First-principles data

crystal & space group & method & calculated band gap [eV] \\
\hline
Sc4Ta3NbO16 & C2 & HSE & 5.02 \\
SrLaAsS & R3m & r²SCAN & 1.04 \\